{"formula": "the reaction SiI* → I* + Si* on Si-terminated Mo3Si(110)", "xc": "harmonic transition-state theory on rev-vdW-DF2", "remark": "this method missed its lab check on barriers; the saddle has no imaginary mode on a rigid slab; the saddle is mainly another motion than the bond's breaking", "decadic logarithm of the forward rate coefficient in s⁻¹ at 200 °C": 10.8, "decadic logarithm of the forward rate coefficient in s⁻¹ at 300 °C": 11.1, "decadic logarithm of the forward rate coefficient in s⁻¹ at 400 °C": 11.3, "common logarithm of the rate constant of the back reaction in s⁻¹ per site, at 300 °C and unit coverages": 7.1}
{"formula": "CSL Σ=3 asymmetric tilt boundary in fcc Ag, with (441) of one grain facing (225) of the other and a common [1-10] tilt axis", "xc": "r²SCAN", "remark": "this method missed its lab check", "γ_GB [J/m²]": 0.212, "excess volume divided by interface area, δV [Å]": 0.13}
{"formula": "wurtzite GaN with Zn on 8.33% of the cation sites and Zr on 8.33% of the cation sites", "case": "(0001) film at -2% biaxial strain, one quasi-random Ga40Zn4Zr4N48 cell, single domain", "xc": "r²SCAN", "remark": "not checked against measurements", "33 component of the piezoelectric stress tensor e [C/m2]": 0.78, "31 component of the piezoelectric stress tensor e [C/m2]": -0.65, "15 component of the piezoelectric stress tensor e [C/m2]": -0.40, "e31,f piezoelectric coefficient of a substrate-clamped film [C/m2]": -0.89}
{"formula": "F–Ca pair (neutral atoms, isolated)", "case": "lowest state found, E(AB) − E(A) − E(B)", "xc": "scalar-relativistic r2SCAN", "remark": "not checked against measurements", "energy relative to the separated atoms at R = 0.4 Å [eV]": 842.0, "energy relative to the separated atoms at R = 0.45 Å [eV]": 631.5, "energy relative to the separated atoms at R = 0.5 Å [eV]": 471.0, "energy relative to the separated atoms at R = 0.6 Å [eV]": 257.6, "energy relative to the separated atoms at R = 0.7 Å [eV]": 143.4, "energy relative to the separated atoms at R = 0.8 Å [eV]": 82.65}
{"formula": "Rh2Si", "sg": "Pnma, no. 62", "case": "(011) surface, outer planes as cut: Rh2/Rh2/Rh2/Si2 at depths of 0.0/0.4/1.3/1.4 Å, axes: 5.5 × 3.9 × 7.4 Å", "xc": "rev-vdW-DF2", "remark": "not checked against measurements", "workfunction [eV]": 5.0}
{"formula": "ZrSi2", "sg": "Cmcm, no. 63", "case": "randomly located zirconium vacancy defects (V_Zr), 35% of Zr sites, equivalent to 11.8 per 100 total lattice sites", "xc": "GGA-PBEsol", "remark": "many defects may have changed form on relaxing; a cell changed shape, which a film might not allow", "N(E_F) [states/(eV atom)]": 0.38}
{"formula": "a-Si3N4 surface bearing 4.3 NH2 groups and 4.3 NH groups per nm²", "case": "tetrakis(dimethylamido)hafnium adsorbed on a full inhibitor layer of butanoic acid (bound by nPrCOOH + NH2* → C4H7O2* + NH3; 4.3 per nm²), 1.16 nm² surface unit cell", "xc": "r2SCAN+rVV10", "remark": "not checked against measurements; one patch of a glass that a learned potential made; the slab has a lower form", "adsorption energy of the intact molecule, negative when bound [eV]": -0.73}
{"formula": "2×1-reconstructed clean Si(001) surface at −3.0% biaxial in-plane strain", "case": "reaction Sn (second layer) + Si (top layer) → Sn (top layer) + Si (second layer) (direct exchange between the top two layers; the two bonded atoms swap places directly, with no adatom or vacancy to help), surface cell area 2.22 nm²", "xc": "rev-vdW-DF2//r2SCAN+rVV10", "remark": "not checked against measurements", "forward activation energy [eV]": 0.82, "reverse activation barrier E_a(rev) [eV]": 1.68}
{"formula": "the reaction CHNH2* → CNH2* + H* on Si-terminated MnP-type RhSi(011) (axes b < a < c)", "xc": "optB88-vdW//rev-vdW-DF2", "remark": "the same calculation in rev-vdW-DF2 missed its lab check", "reaction barrier measured from the adsorbed reactant [eV]": 1.49}
{"formula": "bimolecular oxidative-addition reaction between RhCl(PF3)(g) and HCl(g) producing RhHCl2(PF3)(g)", "xc": "CCSD(T)//ωB97X-D3(BJ)", "remark": "the same calculation in ωB97M-V missed its lab check on activation energies; its basis overbinds saddles with such heavy atoms, so the barrier is probably too low", "enthalpic barrier at 298 K from infinitely separated reactants along the triplet reaction path [kJ/mol]": 22.1}
{"formula": "GaN (P63mc) with Ge on 6.25% of the N sites (2.7×10²¹ cm⁻³)", "case": "periodic array of neutral dopants, at the undoped r2SCAN lattice, no spin-orbit coupling", "xc": "LAK on r2SCAN geometries", "remark": "not checked against measurements; the valence band edge is ill-defined", "calculated mean energy of the third-lowest minority-spin impurity band in the gap (above the valence band edge) [eV]": 1.75, "calculated bottom of the third-lowest minority-spin impurity band in the gap (above the valence band edge) [eV]": 0.97, "calculated top of the third-lowest minority-spin impurity band in the gap (above the valence band edge) [eV]": 2.35, "filling of the third-lowest minority-spin impurity band in the gap [%]": 39, "share on Ge of the third-lowest minority-spin impurity band in the gap [%]": 33, "share on Ge's neighbors of the third-lowest minority-spin impurity band in the gap [%]": 30}
{"formula": "H-terminated Si(110) (except at the reaction site)", "case": "reaction Si2Cl6(g) → Si2Cl5* + Cl* (dissociative adsorption) at two bonded surface atoms (bare Si and bare Si), 1.25 nm² surface cell", "xc": "r2SCAN+rVV10", "remark": "so low a frequency is only rough", "lower bound on the magnitude of the TS imaginary frequency [1/cm]": 107}